DFT results

Calculations on the aqueous [Sc(C2H5NO2)(OH)(H2O)4]²⁺ ion (pentagonal bipyramidal, singlet, ligand bound by 2 carboxyl O, protonated at amine N; ligand, in any protonation state: glycinate) with B3LYP-D4/C-PCM with 12 explicit outer waters yield an avg. d(Sc–O_carboxyl) of 2.305 Å, a mean scandium–oxygen distance for coordinated OH⁻ of 1.953 Å, a mean scandium–oxygen distance for inner-sphere water ligands of 2.219 Å, a number of hydrogen bonds accepted from the solute by outer-shell water molecules of 10 and a total number of HBs accepted from the outer solvating waters of 3.